DFT results

Compound & Symmetry & Theory & Volume per atom [A^3/atom] \\
\hline
CuSbSe & Pnma & vdW-DF-cx & 24.5 \\